First-principles data

otherwise H-covered Si(001)-2×1, with its top two layers of Ge, reaction Cl* + H* → HCl(g) (recombinative desorption) at neighbouring atoms of two dimers in one row (Ge-Cl and Ge-H), 2.36 nm² cell by RPBE//r²SCAN+rVV10 (remark: r2SCAN+rVV10 missed its lab check on barriers; the saddle may be that of another motion) -> activation barrier 1.70 eV, reverse barrier (from the adsorbed products) 0.01 eV, overall barrier (largest rise from any state to a later one, desorption included) 1.70 eV
otherwise H-covered Si(001)-2×1, reaction SiH4(g) → SiH3* + H* (dissociative adsorption) at neighbouring atoms of two dimers in one row (bare Si and bare Si), 2.36 nm² cell by r²SCAN+rVV10 (remark: this method missed its lab check on barriers; the saddle may be that of another motion) -> activation barrier (from the adsorbed state) 0.15 eV, transition-state energy (relative to the separated reactants) -0.09 eV, reverse barrier 2.39 eV, overall barrier (largest rise from any state to a later one) 0.15 eV
clean Ru(0001) surface, reaction benzaldehyde → C7H5O* + H* (by C-H scission), 1.01 nm² cell by r²SCAN+rVV10 (remark: this method missed its lab check on barriers) -> activation barrier (from the adsorbed state) 0.44 eV, transition-state energy (relative to the separated reactants) -3.41 eV
OH-covered Cu₂O(100) (5.6 bridging OH per nm²), a model for native Cu oxide, reaction C3H9Si* + H2O → C3H10OSi + H* at a full inhibitor layer of (dimethylamino)trimethylsilane (bound by SiMe3(NMe2) + H* → SiC3H9* + C2H7N; 2.8 per nm²), 1.43 nm² cell by optB88-vdW//r²SCAN+rVV10 (remark: r2SCAN+rVV10 missed its lab check on layers' densities and losses) -> activation barrier (from the adsorbed state) 1.27 eV, transition-state energy (relative to the separated reactants) 1.11 eV, reaction energy (from the separated reactants to the adsorbed products) -0.33 eV, reaction energy (from the separated reactants to the separated products) 0.61 eV, desorption energy of the gaseous product 0.94 eV